| Formula | Case | Theory | Remark | Result |
|---|---|---|---|---|
| β-Ga2O3 film (C2/m phase, (001) orientation, free-standing, 5 cation layers) | indexed with a = 12.2 Å, b = 3.0 Å, c = 5.8 Å, no adsorbates | r²SCAN+rVV10 | this method missed its lab check | percent change in the distance between cation planes 1 and 2 with respect to the bulk (counting from the side with the higher vacuum level) 1.4 %; percent change in the distance between cation planes 2 and 3 with respect to the bulk (counting from the side with the higher vacuum level) 1.7 %; percent change in the distance between cation planes 4 and 5 with respect to the bulk (counting from the side with the higher vacuum level) 0.4 % |
| a free-standing (111) film of 5 cation layers cut from polar orthorhombic (Pca21) ZrO2 | polar axis c, with 1 HF taken up on each face per 46 Å² cell | r²SCAN+rVV10 | not checked against measurements; it may have no barrier to the lower form; only metastable | interlayer relaxation between cation layers 1 and 2 relative to the bulk (numbered from the positive polar surface) -1.5 %; interlayer relaxation between cation layers 4 and 5 relative to the bulk (numbered from the positive polar surface) 0.2 % |
| unsupported 2-cation-layer (111) slab cleaved from ferroelectric o-Hf0.5Zr0.5O2 (Pca21) | polar along c, Hf and Zr ordered in alternate layers, positive face with 4 adsorbed H2O minus 1 H⁺, negative face with 4 adsorbed H2O plus 1 H⁺, all per 45 Å² | r²SCAN+rVV10 | not checked against measurements | interlayer relaxation between cation layers 1 and 2 relative to the bulk (numbered from the positive polar surface) -0.1 % |